Calculated properties

## the reaction BHN(CH3)2* → N(CH3)2* + BH* on Mo(110)
r2SCAN+rVV10//rev-vdW-DF2 results
remark: the same calculation in rev-vdW-DF2 missed its lab check
activation energy from the adsorbed reactant: 1.40 eV

## loss of one Cl atom from adsorbed RuCl4 to the Ru(0001) surface, leaving RuCl3* and Cl*
r2SCAN+rVV10//rev-vdW-DF2 results
remark: the same calculation in rev-vdW-DF2 missed its lab check; may be bound too weakly, as this method favours another spin; it probably has a faster way to split; further bonds break past the saddle
activation energy from the adsorbed reactant: 0.30 eV
E$_a$,app (from the gas-phase reactant): -6.44 eV